Computed values

amorphous Ga-Zn oxide (Ga:Zn = 1:5), Zn atom (bonded to 4 O; 2.71 Å from the defect) (the lower in shift of 2 such) at an O vacancy (charge +2; the missing O was bonded to 1 Ga and 2 Zn; nearest metals Ga at 2.4 Å, Zn at 2.7 Å, Zn at 2.7 Å, Zn at 2.7 Å and Zn at 2.8 Å) / DFT (r2SCAN) (remark: not checked against measurements; a learned potential made the glass; without the cell's charged background, about 0.2 eV higher per unit of positive charge; with the core hole its sign may differ) / initial-state Zn 1s core-level shift (CLS) from the mean Zn binding energy in the defect-free film -0.45 eV / Zn 1s binding energy shift in the initial-state approximation, relative to the same atom without the defect -0.36 eV
a-GaZnO (Ga:Zn = 2:1), Zn atom (bonded to 4 O; 3.41 Å from the defect) at an O vacancy holding one H (charge +1; as H on metal; the missing O was bonded to 2 Ga and 1 Zn; nearest metals Ga at 1.7 Å, Zn at 2.0 Å, Ga at 2.5 Å, Zn at 2.9 Å and Ga at 3.1 Å) / DFT (r2SCAN) (remark: not checked against measurements; a learned potential made the glass; includes a lasting rearrangement of the glass; without the cell's charged background, about 0.2 eV higher per unit of positive charge; with the core hole its sign may differ) / initial-state Zn 1s core-level shift (CLS) from the mean Zn binding energy in the defect-free film 0.08 eV / Zn 1s binding energy shift in the initial-state approximation, relative to the same atom without the defect 0.01 eV